Computed values

Task: estimate the DFT (LDA) result for Pb₂SrIrO₆ in Fm3̄m.
Answer: volume per atom 14.4 Å^3/atom

Task: estimate the DFT-PBEsol result for CuVSSe in Pmm2 (+0.5% biaxial strain in the (001) plane).
Answer: volume per atom 19.6 Å^3/atom

Q: What does DFT-PBE give for a sheet of TiSeTe (on the lattice of HfSeTe) (remark: doubtful)?
A: The average DOS within approximately ±0.2 eV of the Fermi level is 0.252 states/eV per atom.

Q: What does DFT (LDA) give for Pb₆SSe₂Te₃ in C2/m (+1.2% biaxial strain in the (001) plane)?
A: The me* is 0.11 m₀.